DFT results

Crystal & Space group & Case & Functional & Remark & top zone-centre optical mode [cm⁻¹] \\
\hline
Cd3ZnTe3S & Pmm2 & +2% uniaxial strain along [001] & GGA-PBEsol & without LO-TO splitting & 252 \\